Calculated properties

ordered Cd0.5Zn0.5O (Cm, No. 8)
functional: DFT-LDA
remark: doubtful: the gap is so narrow that the bands may be crossed or inverted
theoretical VBM–CBM gap: 0.11 eV

(110) cubic indium nitride surface, d_slab = 5.3 Å
functional: DFT (PBE)
average nearest-neighbor distance: 2.115 Å
slab thickness between the outermost nuclei: 3.689 Å
shortest interatomic distance: 2.086 Å

epsilon-gallium selenide, Si substitutional on Ga (Si_Ga) (site 1 of 2), 1/16 substitution
functional: DFT-LDA
remark: doubtful
cell spin magnetic moment: 0.000 μB
largest on-site spin moment: 0.000 μB

(001) bcc iron surface (Im-3m, No. 229), d_slab = 4.3 Å
functional: DFT (PBEsol)
specific surface energy: 2.92 J/m²
experimental value: Fe (α (bcc), Im-3m): mean surface energy 2.2 J/m²